DFT results

At the optB88-vdW level, Rb5KAsBi (space group P3m1) shows a DOS within ~0.4 eV of EF of 0.848 states/eV per atom. At the HISS level, Li3Hg2In3Se3S5 (space group P1) shows a volume per atom of 24.4 Å³ per atom. According to PBEsol, LiZrCu2Au2 (space group Imm2) has a ΔHf of -0.24 eV atom⁻¹. At the PBEsol level, zinc-blende AlP (space group F-43m) shows a highest zone-center phonon frequency of the computed cell of 434.1 1/cm.